Crystal & Space group & System & Theory & EA [eV] \\
\hline
Rb$_{2}$NiSb$_{2}$ & Cmcm, no. 63 & (100) slab, film 7.3 angstroms in thickness & vdW-DF3-opt1 & 2.1 \\